Simulation summary

crystal & system & method & remark & effective charge from the dipole moment per metal atom divided by its polar displacement [e] \\
\hline
single layer Sn₂SeTe of SnS type (upper: Sn and Se, lower: Sn and Te) & relaxed from a polar start & GGA-PBEsol & not checked against measurements & 5.7 \\